1. monoclinic HfO2, V_Hf, net spin 1 μB at charge +1 and 0 μB at charge 0: HISS (remark: the same atoms are lower as another defect; such values missed their lab check) vertical emission energy for radiative capture of an electron by the defect in charge state +1 3.73 eV